Computed values

| compound | case | theory | remark | log10 of the equilibrium fractional coverage by the intact molecule, ignoring reactions (250 °C) |
|---|---|---|---|---|
| methyl-terminated amorphous SiO2 with residual OH (2.8 Si-CH3 and 1.4 OH per nm²), a model of SiOCH | (diethylamino)trimethylsilane adsorbed, 1.45 nm² periodic slab, gas held at 10 Pa | transition-state theory on ωB97M-V//r2SCAN+rVV10 | not checked against measurements; one patch of a glass that a learned potential made; the slab may have a lower form | -7.0 |